{"formula": "aqueous H2SO5 oxidation of Si–H in Si(OSiH3)(SiH3)2-H, a native-oxide-on-silicon cluster model", "case": "3 extra explicit H2O, preassociated etchant at 1 mol/L, concerted oxidation", "xc": "LC-ωPBE-D3(BJ)/SMD//B3LYP-D4", "remark": "this method missed its lab check", "relative Gibbs energy of the pre-reactive complex (25 °C, separated reactants as zero) [kJ/mol]": 25.6, "GTS − G_reactants (separated reactants) for forming Si-O and H-O, breaking Si-H and O-O and transferring H, at 25 °C [kJ/mol]": 145.7, "relative free energy of the product complex (PC) at 25 °C, with the sum of the isolated reactants set to zero [kJ/mol]": -429.3}
{"formula": "Co(iPr-amd)2 adsorbed on Si-terminated CoSi2(111) precovered with 0.7 iPr-amd per nm²", "case": "1.49 nm² cell, iPr-amd: N,N'-diisopropylacetamidinate", "xc": "rev-vdW-DF2", "Bader net charge Q_ads [e]": -0.92, "work-function difference between the surface with and without the adsorbate [eV]": -0.68, "highest harmonic vibrational frequency of the adsorbate [cm-1]": 3079}
{"formula": "H_i in a-In-Ga-Zn-O (In:Ga:Zn = 1:2:1)", "case": "structure 1, 171 atoms per cell", "xc": "r2SCAN + transition-state theory", "remark": "a learned potential made the glass; the activation energy is too high, to judge by measurements", "log10 D (cm²/s) at 100 °C, q = +1": -18.5, "log10 D (cm²/s) at 200 °C, q = +1": -14.8}
{"formula": "A-type La2O3", "case": "Co(La), charge +2, spin 3, about Cs symmetry, nucleus: O with 5 La at 2.67 to 2.81 Å and 4 O at 2.96 to 2.98 Å, 3.35 Å from the atom with the most spin", "xc": "DD-PBE0 on HSE06 geometries", "remark": "a lower, rearranged state exists", "¹⁷O isotropic hyperfine coupling constant [MHz]": -6.32, "¹⁷O anisotropic hfi parameter (A∥ − a)/2 [MHz]": -21.2, "¹⁷O NQCC [MHz]": -15.8, "Voronoi atomic spin population ρ [electrons]": 0.885}
{"formula": "β-N4Si3", "case": "Ag(Si), charge 0, spin 3/2, about Cs symmetry, nucleus: N with 2 Si at 1.73 Å and 1 Ag at 1.97 Å, with the most spin", "xc": "HSE06 hybrid DFT", "¹⁴N A-tensor eigenvalue of smallest magnitude [MHz]": 3.95, "¹⁴N principal hyperfine coupling constant (middle by magnitude) [MHz]": 22.4, "largest-magnitude principal component of the nitrogen-14 hyperfine interaction [MHz]": 26.1, "core contribution to A_iso(¹⁴N) [MHz]": -13.4}
{"formula": "non-polar orthorhombic (Pbcn) HfO2 with Y on 12.5% of the cation sites and W on 6.25% of the cation sites", "case": "stress-free, one quasi-random Hf26Y4W2O64 cell", "xc": "r2SCAN+rVV10", "average Bader charge of Y [e]": 2.26, "average Bader charge of Hf [e]": 2.73, "average Bader charge of W [e]": 3.15, "average Bader charge of O [e]": -1.35}
{"formula": "bare (100)-oriented MgO substrate", "case": "etch step CF4(g) → CF3 (on 1 Mg and 1 O) + F (on 1 Mg), with the surface's Mg-O parted (CF4 breaking its C-F bond), 1.41 nm² surface cell", "xc": "RPBE//r2SCAN+rVV10", "remark": "not checked against measurements; a lower path may exist", "activation energy Ea with respect to the adsorbed reactant state [eV]": 2.53, "ΔETS vs. isolated reactants [eV]": 2.72, "energy barrier for the reverse reaction [eV]": 2.62, "overall energy barrier (largest rise from any state to a later one) [eV]": 2.72}
{"formula": "elementary step HCOOH* → CHOH* + O* on F-covered Mo(321) with 10.8 preadsorbed F atoms per nm²", "case": "surface cell area 1.11 nm²", "xc": "rev-vdW-DF2", "remark": "this method missed its lab check on clean surfaces' barriers", "activation energy from the adsorbed reactant [eV]": 0.30, "transition-state energy relative to the separately adsorbed products [eV]": 0.93, "difference in gas-referenced transition-state energy between the covered and clean surfaces (covered − clean) [eV]": 1.02}